DFT results

| formula | case | theory | remark | net Bader charge of the krypton atom [e] | max. glass-atom displacement [Å] | strain energy of the glass network [eV] |
|---|---|---|---|---|---|---|
| amorphous MgSiO3 | one Kr atom, at one cell's bottleneck, in a ring of 3 Mg, 3 Si and 6 O atoms, centred 1.19 Å from the nearest atom of the undisturbed glass, closest contact Kr to Mg 2.59 Å, at the transition state | r2SCAN+rVV10 | a learned potential made the glass; bonds of the glass change; a lower path may be missing | -0.02 | 1.50 | 2.71 |